compound, space group, system, method, remark, result, measured
Ti2Nb2C3N, R-3m, "(11-20) surface, 4.6 Å film", HSE, -, vacuum work function 3.84 eV, -
YScN2, I41/amd, "(001) surface, 9.3 Å film", GGA-PBEsol, -, electron affinity (EA) 3.18 eV, -
(100) Ba2As surface, I4/mmm, 4.9 Å thick layer, HSEsol, doubtful: it includes the strain energy of another functional's geometry, γ_surf 0.24 J m⁻², -
ScMn6Ge6, P6/mmm, "silicon replacing germanium (site 3 of 3), 1 out of 18", r²SCAN, -, substitutional energy -0.11 eV, -
(10-11) MnSn surface, P6/mmm, 7.4 Å thick layer, HSE, -, vacuum work function 4.30 eV, -
(11-20) AgCu2 surface, P-3m1, 6.7 Å thick layer, GGA-PBEsol, -, γ_surf 1.40 J m⁻², -
Zr6RuTe2, P31m, "I substituting for Te, 1 in 6", SOGGA, doubtful: it includes the strain energy of another functional's geometry, substitutional energy 1.27 eV, -
(100) MgZnSe2 surface, Pna21, 10.6 Å thick layer, optB88-vdW, -, theoretical band gap 2.38 eV, -
Ta3Al2C, P4132, "hafnium replacing tantalum, 1 out of 12", PET-OMat-S (machine-learned potential), -, substitutional energy -0.14 eV, -
Ca2Ni4AlSi3, P-4m2, "neutral interstitial hydrogen atom, 30-atom supercell, referenced to the pure elements", LDA, doubtful: it includes the strain energy of another functional's geometry, energy of formation -0.52 eV, -
AgSeO3, P21/m, "sheet, number of layers: 1", LDA, -, DOS near EF (about ±0.2 eV) 0.627 states/eV per atom, -
LiZrRhSn, F-43m, -, r²SCAN, -, volume per atom 16.7 Å^3/atom, -
ScNbGe, I4/mmm, -, WC, -, DOS near EF (about ±0.2 eV) 1.065 states/eV per atom, -
BaCu2P4, I4/mmm, -, SOGGA, -, DOS near EF (about ±0.4 eV) 0.355 states/eV per atom, -
defect chalcopyrite MnGa2Se4, -, "silver replacing manganese, 1 out of 5", GGA-PBEsol, -, total spin magnetic moment of the cell 19 Bohr magnetons; largest single-site spin moment (m_max) 4.085 Bohr magnetons, -
Nb12MoAl3, Pmmm, "Ga substituting for Al (site 1 of 2), 1 in 6", r2SCAN+SOC, -, DOS near EF (about ±0.4 eV) 0.947 states/eV per atom, -
Li2CoSnS4, Pc, "neutral Sn vacancy, 32-atom cell", HSE, -, "avg. 1NN radial relaxation around the defect (+ outward, − inward) 0.226 angstrom; greatest distance moved by any host atom 0.295 angstrom", -
rocksalt HfN, Fm-3m, "copper replacing hafnium, 1 out of 27", r²SCAN, doubtful, DOS near EF (about ±0.4 eV) 0.251 states/eV per atom, -
InAg6Ga, P4/mmm, -, PET-MAD-S 1.6 (machine-learned potential), -, volume per atom 17.7 Å^3/atom, -
TiGa2, -, "(001) film, about 12 Å thick", PBEsol+DMFT, -, largest paramagnetic-state d-shell local moment at long times 0.163 Bohr magnetons; highest instantaneous on-site magnetic moment of the d electrons 1.654 Bohr magnetons; quasiparticle mass renormalisation 1.169, -
In4As3Sb, Pmm2, "neutral Li interstitial, 32-atom cell, from the pure elements", SevenNet-l3i5 (machine-learned potential), -, energy of formation -0.50 eV, -
Ra2TeH2, I4/mmm, -, PET-MAD-S 1.6 (machine-learned potential), -, lowest optical-branch frequency at the BZ center (negative for an imaginary mode) 54.26 cm^-1, -
(110) HfCu2In surface, Fm-3m, 4.5 Å thick layer, BEEF-vdW, -, DOS near EF (about ±0.2 eV) 0.715 states/eV per atom, -
TiNb3B4, Pmm2, "gallium replacing boron (site 4 of 4), 1 out of 16", r²SCAN, -, DOS near EF (about ±0.4 eV) 0.287 states/eV per atom, -
ilmenite CdSnO3, R-3, "sulfur replacing oxygen, 1 out of 24", r²SCAN, -, substitutional energy 2.80 eV, -
BaIrO3, C2/c, "Lu substituting for Ba (10-fold site), 1 in 6", HSE, doubtful: it includes the strain energy of another functional's geometry, substitutional energy -1.61 eV, -
InCl3, C2/m, -, PET-OMat-S+D3(BJ) (machine-learned potential), -, ΔHf -1.42 eV per atom, formation enthalpy -128.5 kcal/mol (298 K)
(10-10) Ba2NiF6 surface, P-3m1, 9.9 Å thick layer, PET-OMat-S (machine-learned potential), -, γ_surf 0.56 J m⁻², -
HgZnO2, R-3m, -, HSE, -, electron band mass 0.36 m_e, -
Y4Ag3Zn, P4/mmm, -, PET-OMat-S (machine-learned potential), -, GH 29.14 GPa; VRH-averaged elastic modulus E 75.68 GPa; C11 94.30 GPa; C12 48.85 GPa; C13 45.96 GPa; C33 93.41 GPa, -
Cu2NiO3, Pmmn, -, GGA-PBEsol, not the ground state; doubtful, ΔHf -0.56 eV per atom, -
ScHCl, R-3m, "tungsten replacing scandium, 1 out of 8", r2SCAN+D3(BJ), -, DOS near EF (about ±0.4 eV) 0.327 states/eV per atom, -